First-principles data

According to DFT-HSE06, Rh on Al's site in luzonite Ga3AlAs4 (P-43m) (an ordered alloy) (remark: less sure for a partly filled d or f shell; a charge may not be stable) has an ε(−1/−2) − Ev of 1.63 eV and an Ec − ε(−1/−2) of 0.04 eV. According to DFT-HSE06, a N atom occupying an O lattice site in anatase titania (I41/amd) (net spin 0 μB at charge +1 and 1 μB at charge 0, in a metastable form at charge +1) (remark: one charge is never the lowest (negative U); a lower electronic state was found; the host also self-traps holes; such energies were too low in their lab check) has a vertical photoionisation energy for hole release from charge state +1 of 1.63 eV. According to PBEsol ΔSCF on r2SCAN+rVV10 geometries, a surface Ni atom (bonded to 4 Si, and to Cl of the adsorbate; 0.2 Å above the adsorbate-free surface's top heavy atom) beside intact adsorbed SiMe2Cl2 on bare Pnma-NiSi(010) (shortest cell edge along b) (coverage 0.89 per nm²) (remark: its lab check passed, but had no case like this; the thin slab distorts; the surface is metastable, as it has a lower form; its calibration, in a metal, may not carry over; at best metastable, as a reacted form is lower) has a Ni 2p3/2 binding energy (referenced to the Fermi level, calibrated to one measured line) of 852.83 eV. According to harmonic transition-state theory on rev-vdW-DF2, the reaction TiBr4* → TiBr3* + Br* on Al-terminated γ-TiAl(110) precovered with 8.8 CH3 per nm² (1.37 nm² cell) (remark: this method missed its lab check on clean surfaces' barriers; the surface itself rearranges; the layer rearranges into a lower form than its reference; counts from the reactant's rearranged layer; the top may be too high, as its layer is in a higher form than the reactant's; the search may have missed a lower arrangement of the layer; may include a further rebuilding of the surface; the layer is metastable; only an estimate, as no saddle converged; may be too fast, as any rise to the separated fragments isn't counted) has a log₁₀ of the forward rate constant kf (s⁻¹) at 200 °C of 1.4, a log₁₀ of the forward rate constant kf (s⁻¹) at 300 °C of 3.3 and a log₁₀ of the forward rate constant kf (s⁻¹) at 400 °C of 4.5. According to DD-RSH-CAM, a Hf atom occupying a Zr lattice site in t-zirconium oxide (remark: a further charge may be stable) has an only stable charge state q of 0.00 e. At the ωB97M-V/SMD//B3LYP-D4 level, the aqueous cleavage of the Si-C bond of Si(OH)2-CH2 in the ring Si(OH)2CH2(SiH2CH2) (a cluster model of SiC or SiCO) by F⁻ (3 further explicit waters, etchant at 1 mol/L, associative path) (remark: this method missed its lab check) shows a relative Gibbs energy of the pre-reactive complex (25 °C, separated reactants as zero) of 18.8 kJ/mol, a first transition-state free energy referenced to the reactants at infinite separation (silicon–fluorine bond formation, 25 °C) of 49.0 kJ/mol, a G(adduct intermediate) − G(separated reactants) at 25 °C of 40.8 kJ/mol, a ΔG of TS2 vs. separated reactants (Si–C cleavage + H transfer, 25 °C) of 67.9 kJ/mol and a free energy of the product complex with respect to the isolated reactants at 25 °C of -131.8 kJ/mol. At the TASK level, V_Si near the interface of HfO2 over SiO2 on Si(001) (1.7 Å into the Si from interface 1, the upper (001) face of Si against SiO2, at a site bonded to 4 Si) (remark: one site in one model; shallow levels aren't counted; a nearby site is lower; a lower state of another sort isn't counted; the defect moves or rebonds away from this site; includes a wider rearrangement of the stack) shows a stable charge state at the Si VBM of 1 e and an equilibrium charge state at EF = EC in Si of -1 e. According to DFT-r2SCAN, lithium- and titanium-codoped wurtzite GaN, with 2.08% and 4.17% of cation sites occupied, respectively (stress-free, one quasi-random Ga45Ti2LiN48 cell, lowest unconstrained path found for polarization reversal in 48 formula units) (remark: not checked against measurements) has a polarization reversal barrier of 106.0 meV per formula unit. At the r2SCAN+rVV10//rev-vdW-DF2 level, cyclo[CH2CH2CH2CH2CH]/Ni2Al3(10-11) adsorption system (Al-terminated surface) (remark: the same calculation in rev-vdW-DF2 missed its lab check) shows a formation energy relative to CH4(g) and H2(g) of 3.46 eV. At the PBE0-D3(BJ)/SMD//B3LYP-D4 level, Al–O bond cleavage in the Al silicate cluster model [Al(OH)3-OSi(OH)3]⁻ by HF2⁻ in aqueous solution (3 further explicit waters, etchant at 1 mol/L, an alternative to the lowest path found, a path on which the metal first binds the new group) (remark: this method missed its lab check; continuum solvation is poor at so high a charge; the metal has fewer neighbors than in many solids, so may react far more easily than its film; the metal may hold too few waters; ωB97M-V's barriers on metals are below measured ones; forms with a further bridge, which can be much lower, were left out) shows a free energy of activation ΔG_act (25 °C, max. rise from reactants or any prior minimum) of 47.0 kJ/mol. According to r2SCAN ΔSCF on HSE06+D3(BJ) geometries, an O atom (bonded to 4 Hf at 2.12 to 2.26 Å; 2.4 Å from the defect's centre; 6.5 Å into the amorphous HfO2 from the interface) at an O vacancy (charge 0; 4.2 Å into the amorphous HfO2 from the interface) in a stack of a-HfO2-coated WSe2 monolayer (remark: atoms' shifts narrowly missed their lab check; one small model of the interface) has a core-level shift (CLS) of O 1s from its mean binding energy inside the pristine (defect-free) amorphous HfO2 of 0.20 eV. At the r2SCAN+rVV10 level, a shorted capacitor of wurtzite AlN (0001) on Pt(111) and under Ti-ended TiN(111) (8 cation planes thick, fcc Pt and rock-salt TiN strained to fit the film, abrupt single-domain model, polarized away from the top interface, planes counted from the interface that the polarization points away from) (remark: not checked against measurements) shows a layer-averaged cation Bader charge (cation layer 1) of 2.39 e, a layer-averaged cation Bader charge (cation layer 2) of 2.40 e, a layer-averaged cation Bader charge (cation layer 3) of 2.40 e, a layer-averaged cation Bader charge (cation layer 4) of 2.40 e, a layer-averaged cation Bader charge (cation layer 5) of 2.40 e and a layer-averaged cation Bader charge (cation layer 6) of 2.40 e. At the r2SCAN+rVV10 level, a wurtzite Zn0.67Mg0.33O(0001) film sandwiched between Al-terminated RhAl(001) electrodes under short-circuit conditions (8 cation planes thick, ordered alloy with zigzag chains of the rarer cation, CsCl-type RhAl strained to fit the film, single domain) (remark: not checked against measurements; the electrode is strained by up to 5.8%; an interface reacted; a band edge is near the Fermi level in r2SCAN+rVV10, so carriers may spill into the film) shows an out-of-plane polarization at the film center normalized to the bulk value of 102 %. According to DFT-HSE06, O-site C near the a-SiO2/a-InGaZnO4 interface (6.7 Å into the amorphous InGaZnO4 from interface 2) (remark: one site in one model; shallow levels aren't counted; includes a wider rearrangement of the stack; its depth differs with its charge) has a charge state stable throughout the band gap of amorphous InGaZnO4 of 6 e. At the HSE06 ΔSCF on r2SCAN geometries level, a Zn atom (neighbours O at 1.99, 2.00 and 2.01 Å; H at 1.61 Å; nearest metal Zn at 3.05 Å; 1.61 Å from the defect) at interstitial H (charge -1; as H on metal; nearest metals Zn at 1.6 Å, Zn at 1.8 Å, Zn at 2.5 Å, In at 2.9 Å and Zn at 3.3 Å) in amorphous In-Zn-O with In:Zn = 1:2 (remark: not checked against measurements; a learned potential made the glass; usually not the lowest form at this charge; without the cell's charged background, about 0.2 eV higher per unit of positive charge) shows a ΔEB(Zn 2p) with respect to the pristine-film Zn average of -0.03 eV. At the DFT-r2SCAN level, an O atom (bonded to 3 In and 1 Ga; 2.25 Å from the defect) at an O vacancy (charge +2; the missing O was bonded to 1 In and 2 Ga; nearest metals Ga at 1.7 Å, Ga at 2.2 Å, In at 2.3 Å, Zn at 3.1 Å and In at 3.3 Å) in In-Ga-Zn oxide (amorphous, 2:1:1 metal atomic ratio) (remark: such values missed their lab check; a learned potential made the glass; includes a lasting rearrangement of the glass; the sign means little, as η is near 1) shows a NQCC C_Q for ¹⁷O of -2.98 MHz and an EFG tensor asymmetry of 0.92. According to HISS, a Si vacancy near the interface of pseudomorphic Ge on Si(001) (3.4 Å into the Si from interface 1, at a site bonded to 4 Si) (remark: one site in one model; a nearby site is lower; a lower state of another sort isn't counted; the defect moves or rebonds away from this site; the same calculation in HSE06 missed its lab check) has an energy of the -1/-2 charge transition level above the valence-band maximum of germanium of 0.14 eV. According to DFT-r2SCAN, amorphous Al2SiO5 with one added Ir atom (charge 0, mean over cells' lowest sites) (remark: not checked against measurements; a learned potential made the glass) has an incorporation energy with respect to bulk Ir of 3.95 eV and an E_sol (ref. free Ir atom) of -3.16 eV. At the DFT-HSE06 level, the complex formed by a Ca atom occupying a Ga lattice site and F in an interstitial position in gallium(III) nitride (charge -1, spin 1/2, about C1 symmetry, nucleus: Ca with 1 F at 2.19 Å and 4 N at 2.22 to 2.40 Å, part of the defect, 2.4 Å from the atom with the most spin) (remark: the isotropic part lacks core polarization) shows an A_iso(⁴³Ca) of -8.68 MHz and an anisotropic ⁴³Ca hyperfine constant b (A∥ = a + 2b) of -3.94 MHz. According to DFT-PBEsol, the band of the Si-O stretch of OH bonded to Si (the higher in wavenumber of 2 such; one mode per cell) at the reacting site after the step O-SiMe3* + SiH2(NEt2)2 → O-SiH2(NEt2)* + SiMe3(NEt2) (earlier: SiMe3(NMe2) binds at O-H and loses NMe2 as HNMe2) on α-cristobalite SiO2(101) surface with 4.9 single silanol groups per nm² (1.6 nm² cell) (remark: not checked against measurements; the product may have lower forms) has an infrared band strength per cell for out-of-plane polarisation of 95 km/mol. At the rev-vdW-DF2 level, CHOH adsorbed on PF3-precovered Ru(0001) with 2.9 PF3 per nm² (1.02 nm² cell) (remark: this method missed its lab check on clean surfaces; an adsorbed state may be short-lived) shows a formation energy referenced to gas-phase CH4, H2O and H2 of 1.11 eV. At the RPBE on r2SCAN geometries level, In on Ta's site in TaN (P-6m2) (remark: not checked against measurements) shows a defect formation energy of dissolved In, chemical potentials fixed by bulk In and bulk Ta of 5.08 eV. At the rev-vdW-DF2 level, adsorbed cyclo-CCCH2CH2CH(O)CCH2CH on the (100) surface of iridium shows a shortest O–Ir bond length between adsorbate and surface of 2.11 angstrom, a shortest C–Ir bond length between adsorbate and surface of 2.04 angstrom, a d(O–C) in the adsorbate of 1.46 angstrom and a longest C–C bond in the adsorbed species of 1.57 angstrom. According to DFT-r2SCAN, N on O's site next to interstitial H in β-Ga2O3 (C2/m) (on the O site with 3 Ga neighbours at a mean 1.91 Å, net spin 1 μB at charge +3 and 0 μB at charge +2, in a metastable form at charge +2) (remark: the pair isn't bound at some charges; the host also self-traps holes; such energies were too low in their lab check) has a vertical photoionisation energy for hole release from charge state +3 of 2.40 eV.